DFT results

HSE06 gives BaCa2Ti3F18 in No. 71 (remark: doubtful: it includes the strain energy of another functional's geometry) an energy of mixing from BaTiF6 and CaTiF6 in the Fm-3m structure of 17.23 meV/atom.